{"compound": "low-density non-crystalline InGaZnO4 (mass density 5.24 g/cm³)", "system": "In atom (neighbours O at 2.11, 2.11, 2.17, 2.19 and 2.34 Å; H at 2.38 Å; nearest metal Ga at 2.84 Å; 2.38 Å from the defect) at interstitial H (charge 0; as H on metal; nearest metals Zn at 1.8 Å, In at 2.4 Å, Zn at 2.6 Å, In at 2.7 Å and Zn at 2.8 Å)", "method": "HSE06 on r²SCAN geometries", "remark": "a learned potential made the glass; the structure isn't a minimum in HSE06; this form is never the stable one in HSE06", "net s spin on the atom (in its PAW sphere) [electrons]": -0.002, "net p spin on the atom (in its PAW sphere) [electrons]": 0.003, "net d spin on the atom (in its PAW sphere) [electrons]": 0.006}